Simulation summary

r2SCAN predicts that BeAg2SnSe4 in I-42m (on the lattice of BeAg2SnS4) has a calculated Eg^dir of 0.371 eV.
HISS gives Rb2HfBr4I2 in C2/m (+2.4% uniaxial strain along [010]) a calculated Eg^dir of 4.282 eV.
DD-r²SCANH gives BSe (boron monoselenide) in R-3m a calculated Eg^dir of 4.114 eV.
DD-RSH-CAM gives ScGe2NbO8 in I-4m2 (on the lattice of YGe2NbO8) a calculated Eg^dir of 5.889 eV.